Computed values

Within PBEsol ΔSCF on r2SCAN+rVV10 geometries, a surface W atom (bonded to H and 10 W, and to Si of the adsorbate; level with the adsorbate-free surface's top heavy atom) beside reacted SiHMe3 (split into C3H9Si (on W) and H (on W)) on W(110) (clean surface) (coverage 0.88 per nm²) (remark: its lab check passed, but had no case like this; other products may be lower) is found to have an E_B(W 4f7/2) (E_F = 0, calibrated to one experimental line) of 31.13 eV and a W 4f7/2 binding energy shift relative to the substrate peak of -0.26 eV.